Computed values

r²SCAN predicts that SrV<sub>2</sub>O<sub>6</sub> (space group C2/m) (fixed BaV<sub>2</sub>O<sub>6</sub> cell) has a lowest zone-center optical phonon frequency (negative if imaginary) of 80.73 1/cm.
HISS gives Ti<sub>4</sub>RuIrSi<sub>4</sub> (space group C2/m) a V/N of 14.3 Å³ per atom.
PBEsol gives RbKSb2F8 (space group C2, no. 5) a V/N of 18.8 Å³ per atom.
HSE06 predicts that Cd<sub>2</sub>MnS<sub>3</sub> (space group P6<sub>3</sub>mc) (+2% isotropic strain within the (11-20) plane) (remark: not the ground state) has a calculated band gap E<sub>g</sub> of 1.81 eV.
HSE12 gives Ti<sub>3</sub>P<sub>4</sub> (space group Pnma) a V/N of 15.8 Å³ per atom.
optB88-vdW predicts that ScInAl<sub>2</sub>N<sub>4</sub> (space group P2/m) (remark: doubtful: it includes the strain energy of another functional's geometry) has an E<sub>f</sub> of -1.29 eV atom⁻¹.
rVV10 gives HfZrS<sub>3</sub>Te (space group P3m1) a lowest zone-center optical phonon frequency (negative if imaginary) of 25.21 1/cm.
PBEsol predicts that Pb3HgSnTe5 (space group R3m) (remark: without LO-TO splitting) has a highest optical phonon frequency at Γ of 128 1/cm.
PET-OMAD-S (machine-learned potential) predicts that Li<sub>2</sub>HgI<sub>4</sub> (space group P-42m) (remark: without LO-TO splitting) has a highest optical phonon frequency at Γ of 308 1/cm.
r²SCAN gives BaSrAg<sub>2</sub>S<sub>2</sub>Se (space group Cm) (under 3 GPa) a lowest zone-center optical phonon frequency (negative if imaginary) of 58.06 1/cm, an average electronic part of the relative permittivity of 6.359 and a long-wavelength refractive index n<sub>∞</sub> averaged over polarisation directions of 2.522.
PBEsol predicts that AgAlSiSe<sub>4</sub> (space group I-4) has a V/N of 23.7 Å³ per atom.
PBEsol predicts that Y<sub>2</sub>FeZnO<sub>6</sub> (space group R-3) (fixed La<sub>2</sub>FeZnO<sub>6</sub> cell) has a calculated band gap E<sub>g</sub> of 0.00 eV.
r²SCAN+D3(BJ) gives RbKLi<sub>2</sub>S<sub>2</sub> (space group P4mm) (remark: doubtful: it includes the strain energy of another functional's geometry) an E<sub>f</sub> of -1.48 eV atom⁻¹.
optB88-vdW gives Ru<sub>4</sub>CoAl<sub>5</sub> (space group P4/mmm) an electronic DOS in a window of about ±0.2 eV centered on the Fermi energy of 0.736 states/eV per atom.
PET-MAD-S 1.6 (machine-learned potential) predicts that PbSi<sub>3</sub>Ge<sub>4</sub> (space group R3m) (-2.25% isotropic strain within the (0001) plane) (remark: without LO-TO splitting) has a highest optical phonon frequency at Γ of 405 1/cm.
HSE06 predicts that InB<sub>4</sub>N<sub>2</sub>As<sub>3</sub> (space group R3m) has a calculated band gap E<sub>g</sub> of 0.00 eV.